Compound	Symmetry	Functional	Formation energy [eV per atom]
Sn2GeSi	C2, monoclinic	r2SCAN	0.1
Nb3CuN	Pm-3m, cubic	r2SCAN+D3(BJ)-ATM+SOC	-0.4
CsInS2	C2/c, monoclinic	r2SCAN	-1.2
Rb2NaInICl3	Pm	PET-MAD-S 1.6 (machine-learned potential)	-1.7